- Ba2Y2O5 in C2/m: r²SCAN mean distance from Ba to its 7 nearest neighbours 2.752 Å
- orthorhombic BaSrSi<sub>3</sub> in Amm2, No. 38: r²SCAN mean distance from Ba to its 7 nearest neighbours 3.394 Å
- monoclinic BaHBr<sub>2</sub> in Pm, No. 6: r²SCAN mean distance from Ba to its 7 nearest neighbours 3.250 Å